First-principles data

compound	case	theory	remark	result
CO adsorbed on Rh(211) already carrying 5.6 C adatoms per square nanometre	1.07 nm² cell	rev-vdW-DF2	this method missed its lab check on clean surfaces; the surface itself rearranges; the layer has a lower arrangement that the search missed	adsorption energy (negative if bound) -2.17 eV; change in adsorption energy from the clean surface (positive if weaker) 0.00 eV
gaseous YCl3(CO)	name: carbonyltrichloroyttrium	binary-encounter-Bethe (BEB) theory on G0W0 levels//ωB97X-D3(BJ)	not checked against measurements	total electron-impact ionization cross section at 12 eV 0.187 Å²; total electron-impact ionization cross section at 15 eV 2.84 Å²; total electron-impact ionization cross section at 20 eV 6.86 Å²; total electron-impact ionization cross section at 30 eV 12.2 Å²; total electron-impact ionization cross section at 50 eV 16.5 Å²; total electron-impact ionization cross section at 70 eV 17.3 Å²